I-42d CuAlS2(101) on Pnma Ca2SiO4(010) / r²SCAN+rVV10 with HSE06 band edges / VBM of CuAlS2 relative to Ca2SiO4: 2.95 eV / CBM of CuAlS2 relative to Ca2SiO4: 0.15 eV
P3121 GeO2(10-10) on Fm-3m Li2O(111) / r²SCAN+rVV10 with HSE06 band edges / VBM of GeO2 relative to Li2O: -1.87 eV / CBM of GeO2 relative to Li2O: -3.11 eV